First-principles data

Formula	Case	Functional	Result
first reaction intermediate formed when the H₂PO₄⁻ ion cleaves the Si-O bond of Si(OH)₃-OSiH₃ (a model cluster for SiO₂) in aqueous solution	3 further explicit waters, etchant at 1 mol/L, associative path; at this point: adduct	ωB97M-V/SMD//B3LYP-D4	Si-O Wiberg bond order (bond to the leaving group) 0.56; intrinsic atomic orbital charge on the central Si 1.86 e; intrinsic atomic orbital charge on the leaving O -1.05 e
third intermediate in the aqueous cleavage of the Si-O bond of SiF3-OSi(NH2)3 (a cluster model of silicon oxynitride) by F⁻	3 further explicit waters, etchant at 1 mol/L, associative path; at this point: adduct	ωB97M-V/SMD//B3LYP-D4	Si-O Wiberg bond order (bond to the leaving group) 0.50; intrinsic atomic orbital charge on the central Si 1.95 e; intrinsic atomic orbital charge on the leaving O -1.01 e
the second intermediate in the aqueous cleavage of the Si-O bond of Si(NH2)3-OSiH3 (a cluster model of silicon oxynitride) by acid hydrolysis with H3O⁺	3 further explicit waters, etchant at 1 mol/L, associative path; at this point: adduct	ωB97M-V/SMD//B3LYP-D4	Si-O Wiberg bond order (bond to the leaving group) 0.67; intrinsic atomic orbital charge on the central Si 1.80 e; intrinsic atomic orbital charge on the leaving O -1.02 e
first intermediate in the aqueous cleavage of the Si-O bond of SiH-O at a corner of the cage Si4O6, whose other corners bear H (a cluster model of hydrogen silsesquioxane) by OH⁻	3 further explicit waters, etchant at 1 mol/L, associative path; at this point: adduct	ωB97M-V/SMD//B3LYP-D4	Si-O Wiberg bond order (bond to the leaving group) 0.56; intrinsic atomic orbital charge on the central Si 1.59 e; intrinsic atomic orbital charge on the leaving O -1.03 e
second transition state for cleavage of the Si–O bond in the SiO₂ cluster model Si(OH)₂F-OSiH₃ by H₂PO₄⁻ in water	3 further explicit waters, etchant at 1 mol/L, associative path; at this point: H transfer	ωB97M-V/SMD//B3LYP-D4	Si-O Wiberg bond order (bond to the leaving group) 0.40; intrinsic atomic orbital charge on the central Si 1.92 e; intrinsic atomic orbital charge on the leaving O -0.91 e
first transition state for Si–O bond cleavage in Si(OH)₃-OSi(OH)F₂ (SiO₂ cluster model) by HF in water	3 further explicit waters, etchant at 1 mol/L, associative path; at this point: Si-F forms and 2 H transfers	ωB97M-V/SMD//B3LYP-D4	Si-O Wiberg bond order (bond to the leaving group) 0.61; intrinsic atomic orbital charge on the central Si 1.92 e; intrinsic atomic orbital charge on the leaving O -1.03 e; Si-F Wiberg bond order (forming bond) 0.21
third transition state in the aqueous cleavage of the Si-O bond of Si(NHSiH3)2(OH)-OSiH3 (a cluster model of silicon oxynitride) by HF with H3O⁺	3 further explicit waters, etchant at 1 mol/L, its parts already together, associative path; at this point: Si-O forms	ωB97M-V/SMD//B3LYP-D4	Si-O Wiberg bond order (bond to the leaving group) 0.67; intrinsic atomic orbital charge on the central Si 1.85 e; intrinsic atomic orbital charge on the leaving O -1.02 e; Si-O Wiberg bond order (forming bond) 0.09
third intermediate in the aqueous cleavage of the Si-O bond of Si(OH)F2-OSiH3 (a cluster model of SiO2) by HF2⁻	2 further explicit waters, etchant at 1 mol/L, associative path; at this point: adduct	ωB97M-V/SMD//B3LYP-D4	Si-O Wiberg bond order (bond to the leaving group) 0.34; intrinsic atomic orbital charge on the central Si 1.98 e; intrinsic atomic orbital charge on the leaving O -0.84 e